Simulation summary

## corundum (Al2O3), Zn_i, q = +2
DFT (PBEsol) results
Zn self-force constant along the softest principal axis: 14.1 eV/Å²
Zn self-force constant in the principal direction of intermediate stiffness: 14.1 eV/Å²
largest eigenvalue of the on-site force-constant matrix of Zn: 28.0 eV/Å²